Simulation summary

Within r2SCAN+D3(BJ)-ATM, the (001) surface plane of lanthanum orthovanadate (I4$_1$/a) (slab thickness = 5.9 Å) is found to have an electron affinity of 3.4 eV.